First-principles data

At the ωB97M-V//r2SCAN+rVV10 level, NF₃ adsorbate on a bare β-Ga₂O₃(010) slab (coverage 0.73 per nm², reacted: split into NO (with O from the surface, unbound) and 3 × F (on Ga), 3 F-N bonds opened) (remark: not checked against measurements; the surface is metastable, as it has a lower form; other products may be lower) shows an adsorption energy of the reacted state relative to the gas-phase molecule (negative if exothermic) of -7.47 eV.
At the r2SCAN+rVV10 level, the H₂S/anatase TiO₂(001) adsorption system with a bare substrate (coverage 0.78 per nm², reacted: split into SH (on Ti) and H (on O), 1 S-H bond opened) (remark: not checked against measurements; the real surface's reconstruction is left out; other products may be lower) shows an adsorption energy of the reacted state relative to the gas-phase molecule (negative if exothermic) of -1.67 eV.
According to ωB97M-V//r2SCAN+rVV10, AlMe2Cl adsorbed on amorphous SiO2 with 4.1 F per nm² (coverage 0.69 per nm², reacted: split into AlCH3Cl (on O) and CH3 (on Si), 1 Al-C bond opened) (remark: not checked against measurements; one small patch, and a learned potential made the glass; counts from the monomer, though the vapour can be largely dimers; the surface is metastable, as it has a lower form; other products may be lower) has an adsorption energy of the reacted state relative to the gas-phase molecule (negative if exothermic) of -2.08 eV.
According to rev-vdW-DF2, SiH3 adsorbed on bare Rh(111) (coverage 1.01 per nm², reacted: split into SiH (on Rh) and 2 × H (on Rh), 2 Si-H bonds opened) (remark: the same calculation in r2SCAN+rVV10 missed its lab check) has an adsorption energy of the reacted state relative to the gas-phase molecule (negative if exothermic) of -4.60 eV.
At the ωB97M-V//r2SCAN+rVV10 level, hexafluorobutadiene adsorbed on Ge(100)-(2×1), with one H on each dimer atom (coverage 0.78 per nm², reacted: C4HF6 (with H from the surface, on Ge), 1 C-F bond opened and 1 C-F bond formed) (remark: not checked against measurements; other products may be lower) shows an adsorption energy of the reacted state relative to the gas-phase molecule (negative if exothermic) of -2.59 eV.
According to rev-vdW-DF2//r2SCAN+rVV10, AlMe3 adsorbed on bare Si0.5Ge0.5(100), with buckled dimers (p(2×2)) (coverage 0.82 per nm², reacted: split into AlC2H6 (on Ge and Si) and CH3 (on Si), 1 Al-C bond opened) (remark: the same calculation in r2SCAN+rVV10 missed its lab check; one random arrangement of the alloy; counts from the monomer, though the vapour can be largely dimers) has an adsorption energy of the reacted state relative to the gas-phase molecule (negative if exothermic) of -1.95 eV.
At the HSE06-D3//r2SCAN+rVV10 level, XeF2 adsorbed on Si(100)-(2×1), with one F on each dimer atom (coverage 0.85 per nm², reacted: split into Xe (unbound) and 2 × F (on Si), 2 Xe-F bonds opened) (remark: not checked against measurements; other products may be lower) shows an adsorption energy of the reacted state relative to the gas-phase molecule (negative if exothermic) of -7.10 eV.
At the rev-vdW-DF2//r2SCAN+rVV10 level, the HF/monoclinic HfO₂(001) adsorption system, bare surface (coverage 0.95 per nm², reacted: split into F (on Hf) and H (on O), 1 F-H bond opened) (remark: not checked against measurements; the surface is metastable, as it has a lower form) shows an adsorption energy of the reacted state relative to the gas-phase molecule (negative if exothermic) of -2.82 eV.
According to r2SCAN+rVV10, SiHCl₃ on the bare Y₂O₃(111) surface, bixbyite structure (coverage 0.52 per nm², reacted: split into SiHCl2 (on O) and Cl (on Y), 1 Si-Cl bond opened) (remark: not checked against measurements; other products may be lower) has an adsorption energy of the reacted state relative to the gas-phase molecule (negative if exothermic) of -4.02 eV.
At the ωB97M-V//r2SCAN+rVV10 level, Ga(CH3)3* on clean In₀.₅Ga₀.₅As(110) (coverage 0.69 per nm², reacted: split into GaC2H6 (on As) and CH3 (on Ga), 1 Ga-C bond opened) (remark: the same calculation in r2SCAN+rVV10 missed its lab check; the alloy is an ordered stand-in; other products may be lower) shows an adsorption energy of the reacted state relative to the gas-phase molecule (negative if exothermic) of -1.48 eV.
At the ωB97M-V//r2SCAN+rVV10 level, H2O adsorbed on bare tetragonal SrTiO3(001), SrO-ended (coverage 0.83 per nm², reacted: split into OH (on Sr) and H (on O), 1 O-H bond opened) (remark: the real surface's reconstruction is left out; other products may be lower) shows an adsorption energy of the reacted state relative to the gas-phase molecule (negative if exothermic) of -1.45 eV.
At the vdW-DF2 level, F₂ on a TiN(111) slab whose next N layer is fully exchanged for O (coverage 1.08 per nm², reacted: split into 2 × F (on Ti), 1 F-F bond opened) (remark: not checked against measurements; an idealized termination; other products may be lower) shows an adsorption energy of the reacted state relative to the gas-phase molecule (negative if exothermic) of -9.46 eV.